Calculated properties

PET-OMAD-S (machine-learned potential) run on ordered PtTe1.5Se0.5 in Pmc2_1, No. 26 finished: formation energy referenced to the Pnma phases of PtTe2 and PtSe2 = 2.723 meV/atom
DFT (r2SCAN) run on Pt2TeSe3 in Pmc21 (remark: doubtful: it includes the strain energy of another functional's geometry) finished: formation energy referenced to the Pnma phases of PtTe2 and PtSe2 = -13.20 meV/atom